formula, space group, system, theory, remark, result
TiSiO4, Pmc21, -, SCAN, -, hole effective mass mh* harmonically averaged over directions 3.627 mₑ
TaAu3Al2, P4/mmm, -, hybrid DFT (HSE06), doubtful: it includes the strain energy of another functional's geometry, enthalpy of formation -0.2 eV per atom
In4Bi, P-3m1, -, r²SCAN+SOC, -, enthalpy of formation 0.1 eV per atom
AgAuSn, I4mm, -, hybrid DFT (HSE06), -, computed band gap 0.0 eV
Ti2CuIn, P4/mmm, -, DFT (r2SCAN), -, density of states within about 0.2 eV of the Fermi energy 0.599 states/eV per atom; Fermi velocity averaged over the Fermi surface 4.216 10⁵ m/s; spin polarization ratio near the Fermi energy 24.80 %; maximum site-projected spin moment 0.979 μB
Ti6PdSn, Pm-3, -, LAK, doubtful: it includes the strain energy of another functional's geometry, enthalpy of formation -0.2 eV per atom
Ba10MgCd, I4/mmm, -, hybrid DFT (HSE06), -, computed band gap 0.0 eV
In4PSb3, P-4m2, -, MN15-L, doubtful: the gap is so narrow that the bands may be crossed or inverted, "computed direct gap Eg,dir 0.035 eV"
YZrSb, P4/nmm, -, hybrid DFT (HSE06), -, density of states within about 0.2 eV of the Fermi energy 0.720 states/eV per atom
BaSr3S4, Cmmm, -, DFT-PBEsol, without LO-TO splitting, highest-frequency Γ mode without LO–TO splitting 249 cm-1
TiAl2, P6_222, in the TiSi2 lattice, PET-MAD-S 1.6 (machine-learned potential), -, lowest q = 0 optical phonon frequency ν_opt (minus sign if imaginary) -144.2 cm-1
SiSn, P6_3mc, "ε_biax = +2% in the (0001) plane, all other strains zero", hybrid DFT (HSE06), -, ⟨dNN⟩ 2.622 angstrom; min. Sn–1NN distance 2.616 angstrom; maximum first-shell Sn–neighbour separation r_max 2.642 angstrom
CaHfIrAl, F-43m, -, BLYP, doubtful: it includes the strain energy of another functional's geometry, enthalpy of formation -0.5 eV per atom
CaRh2C2, Fddd, -, DFT (r2SCAN), -, density of states within about 0.2 eV of the Fermi energy 0.438 states/eV per atom
TaCo2In, Fm-3m, -, hybrid DFT (HSE06), -, bulk modulus 156 GPa
Ag2HgSiS4, I-42m, -, DFT-PBEsol, -, hole effective mass mh* harmonically averaged over directions 0.850 mₑ; polycrystalline shear modulus in the Voigt-Reuss-Hill approximation 18.02 GPa; VRH-averaged elastic modulus E 49.69 GPa; C11 83.23 GPa; C12 60.53 GPa
BaMgAg2V2O8, P-3, uniaxial strain ε = +1.5% along [1-100], DFT-PBEsol, -, lowest q = 0 optical phonon frequency ν_opt (minus sign if imaginary) 29.71 cm-1
YNb2Al4, I4/mmm, -, MACE-MPA-0 (machine-learned potential), -, polycrystalline shear modulus in the Voigt-Reuss-Hill approximation 65.59 GPa; VRH-averaged elastic modulus E 164.8 GPa; C11 171.2 GPa; C12 77.88 GPa; C13 70.15 GPa; C33 245.3 GPa
LaBi2O4Br, P4/mmm, -, DFT (LDA), -, enthalpy of formation -2.3 eV per atom
Mg2ZnO3, I4/mmm, uniaxial strain ε = +1.6% along [001], PET-OMat-S+D3(BJ) (machine-learned potential), -, average volume per atom 10 A^3/atom
CrCu5, P4/mmm, in the CrNi5 lattice, DFT-PBEsol, -, lowest q = 0 optical phonon frequency ν_opt (minus sign if imaginary) 114.2 cm-1
La2PdPtIn2Ga4, C222, -, MS-PBEl, -, enthalpy of formation -0.7 eV per atom
InPS2Se2, P1, -, N12, -, average electron effective mass 0.33 mₑ
Sc3GaO, Pm-3m, -, r²SCAN+D3(BJ)-ATM, -, density of states within about 0.2 eV of the Fermi energy 0.578 states/eV per atom; direction-averaged ωp 3.671 eV; ρ × λ (directional average) 14.20 10⁻¹⁶ Ω m²
SrTa2Pt2, I4/mmm, -, vdW-DF-C09, -, density of states within about 0.2 eV of the Fermi energy 0.801 states/eV per atom
Ba4Zr3O10, I4/mmm, -, rigid-ion Morse (force field), -, lowest q = 0 optical phonon frequency ν_opt (minus sign if imaginary) 50.62 cm-1
BaLaCoO4, I4mm, -, PBEsol+SOC, -, total magnetic moment per atom 0.4 μB/atom
In3Al2SbS6, C2/m, -, PET-MAD-S 1.6 (machine-learned potential), -, average volume per atom 22 A^3/atom
Tl2ZnF4, I4/mmm, -, HSEsol, -, computed band gap 4.7 eV
HfAgNiAl, P6_3mc, in the HfPdNiAl lattice, DFT-PBEsol, -, density of states within about 0.2 eV of the Fermi energy 0.579 states/eV per atom
TiFeCoSi, F-43m, -0.75% biaxial strain in the (001) plane, MACE-MPA-0 (machine-learned potential), -, strain energy per atom 1.640 meV/atom; ⟨σ∥⟩ (tension positive) -3.069 GPa
Cs2YbCl4, I4/mmm, "ε_biax = +1.5% in the (001) plane, all other strains zero", TASK, 4f levels left out, "computed direct gap Eg,dir 7.867 eV"